Computed values

Compound & Symmetry & Case & Functional & Remark & Result \\
\hline
ordered In$_{0.5}$Ga$_{0.5}$BN$_{2}$ & I$\bar{4}$2m, #121 & +1.6% equibiaxial strain in (110) & PET-OMat-S (machine-learned potential) & - & strain energy E$_{s}$ 7.394 meV per atom; mean biaxial stress (tension positive) 7.711 GPa \\
cubic CaSiO$_{3}$ perovskite & - & -1% uniaxial strain parallel to [001] & DFT (PBEsol) & - & strain energy E$_{s}$ 0.903 meV per atom; uniaxial stress (tension positive) -2.980 GPa \\
K$_{3}$GeSe$_{3}$ & C2/m, #12 & -3.6% (010) biaxial strain, out-of-plane dimension fixed & DFT (LDA) & - & strain energy E$_{s}$ 16.06 meV per atom; mean biaxial stress (tension positive) -2.725 GPa \\
alpha-V$_{2}$O$_{5}$ & - & -1% equibiaxial strain in (001) & DFT (r2SCAN) & - & strain energy E$_{s}$ 2.185 meV per atom; mean biaxial stress (tension positive) -2.759 GPa \\
PbCd2SeTe2 & Cm & +1.5% uniaxial strain along [010] & PET-OMAD-S (machine-learned potential) & - & strain energy E$_{s}$ 0.698 meV per atom; uniaxial stress (tension positive) 0.427 GPa \\
inverse perovskite SnSr$_{3}$O & - & +1.6% [001] uniaxial strain, lateral dimensions fixed & DFT (PBEsol) & - & strain energy E$_{s}$ 1.941 meV per atom; uniaxial stress (tension positive) 1.436 GPa \\
Si$_{3}$Se$_{4}$ & Pbam, #55 & +1.6% uniaxial strain parallel to [010] & DFT (PBEsol) & doubtful: it relaxed to a cell whose proportions differ from the given one's by over 8% & strain energy E$_{s}$ 1.399 meV per atom; uniaxial stress (tension positive) 1.435 GPa \\
stannite SnZnAg$_{2}$S$_{4}$ & - & +1% equibiaxial strain in (001) & r²SCAN+rVV10 & - & strain energy E$_{s}$ 0.805 meV per atom; mean biaxial stress (tension positive) 0.569 GPa \\
CdAgNaGeSe$_{4}$ & I$\bar{4}$, #82 & -0.5% uniaxial strain parallel to [100] & DFT (PBEsol) & - & strain energy E$_{s}$ 0.048 meV per atom; uniaxial stress (tension positive) -0.112 GPa \\
delafossite CuAlO2 & R-3m & +3% biaxial strain in the (10-10) plane & DFT (PBEsol) & - & strain energy E$_{s}$ 24.30 meV per atom; mean biaxial stress (tension positive) 12.64 GPa \\
In$_{2}$S$_{3}$ & R$\bar{3}$c, #167 & sheared by +1.5% between the [0001] and [1$\bar{1}$00] axes & DFT (PBEsol) & - & strain energy E$_{s}$ 0.311 meV per atom; shear component of the stress tensor 0.302 GPa \\
hexagonal GaInO$_{3}$ & P6$_{3}$/mmc, #194 & sheared by +1.5% between the [0001] and [11$\bar{2}$0] axes & DFT (PBEsol) & - & strain energy E$_{s}$ 0.752 meV per atom; shear component of the stress tensor 1.391 GPa \\
β-Ti$_{4}$Bi$_{2}$O$_{11}$ & - & -0.5% uniaxial strain parallel to [010] & DFT (r2SCAN) & - & strain energy E$_{s}$ 0.239 meV per atom; uniaxial stress (tension positive) -1.251 GPa \\
Ge$_{2}$N$_{2}$O & Imm2, #44 & +1.6% equibiaxial strain in (001) & MACE-MPA-0+D3(BJ) (machine-learned potential) & - & strain energy E$_{s}$ 4.106 meV per atom; mean biaxial stress (tension positive) 2.970 GPa \\
TaRu3Ge2 & P4/mmm & +1.6% uniaxial strain along [001] & DFT (PBEsol) & doubtful & strain energy E$_{s}$ 2.655 meV per atom \\
ordered Ge$_{0.3}$Si$_{0.7}$ & Imm2, #44 & +0.5% uniaxial strain parallel to [010] & SevenNet-l3i5 (machine-learned potential) & - & strain energy E$_{s}$ 0.188 meV per atom; uniaxial stress (tension positive) 0.566 GPa \\